| compound | space group | system | functional | remark | result | experiment |
|---|---|---|---|---|---|---|
| Li2Ni3GaO6 | C2 | - | PBE+U | - | lattice parameter a 5.117 angstrom; lattice constant b 8.833 angstrom; lattice parameter c 9.789 angstrom; angle β between the conventional lattice vectors a and c 100.0 ° | - |
| CoAl (cobalt aluminide) | R-3m | -1.5% uniaxial deformation along [11-20] | PBE | - | magnetic moment per atom 0.32 μB per atom | - |
| GaAlAs2 | F-43m | - | r²SCAN+D3(BJ) | - | calculated Eg 1.30 eV | - |
| Ga6P5As | Pmm2 | +0.8% (100) biaxial strain | MACE-MPA-0 (machine-learned potential) | - | ΔE vs. the undeformed cell 1.325 meV per atom; average in-plane normal stress (+ tensile, − compressive) 1.244 GPa | - |
| α-cristobalite silica | P4_32_12 | - | PBEsol | - | lattice parameter a 5.014 angstrom; ρ 2.276 g/cc; nearest-neighbor distance averaged over all atoms 1.630 angstrom; shortest interatomic distance involving Si 1.630 angstrom | a = 4.979, c = 6.95 Å (low-cristobalite), density 2.26 g/cm³ (cristobalite, X-ray density, phase in fly ash sintered at 1200 C, X-ray diffraction) |
| Lu2Fe3Si5 | Ibam | - | PBE | - | formation energy -0.68 eV/atom | - |
| Sc4GeO8 | C2/m | - | r2SCAN | - | ρ 4.043 g/cc; nearest-neighbor distance averaged over all atoms 1.972 angstrom; lattice parameter a 12.22 angstrom; lattice constant b 3.102 angstrom; lattice parameter c 9.922 angstrom; angle β between the conventional lattice vectors a and c 123.9 ° | - |
| SrZrO3 (SZO) | Amm2 | - | HSE06 | - | calculated Eg 4.98 eV | - |
| Pb2ZrNbO6 | P4mm | - | PBE | doubtful: it includes the strain energy of another functional's geometry | formation energy -2.20 eV/atom | - |
| NbMn2P12 | C2/c | - | PBE | - | highest spin moment of any atom 0.230 μB | - |
| PbSrTi2O6 | P4/mmm | - | PBEsol | - | reciprocal of the direction-averaged inverse hole effective mass 0.483 m_0 | - |
| HgZn3S3Te | Cm | +0.75% uniaxial deformation along [001] | Stillinger-Weber (force field) | - | volume 23.1 Å^3/atom | - |